Calculated properties

SevenNet-0+D3(BJ) (machine-learned potential) predicts that Ti$_{2}$HfBa$_{3}$O$_{9}$ (Cmm2) has a B$_{0}$ of 137 GPa.